{"compound": "the gas-phase protolysis TiBr4 + PH3 → Ti(PH2)Br3 + HBr", "method": "ωB97X-D3(BJ)", "Ti-P distance (new bond in the first product) [Å]": 2.38, "Ti-P Mayer bond order (new bond in the first product)": 1.16, "Hirshfeld charge on the Ti in the first product [e]": 0.29, "H-Br distance (new bond in the second product) [Å]": 1.42, "H-Br Mayer bond order (new bond in the second product)": 0.99}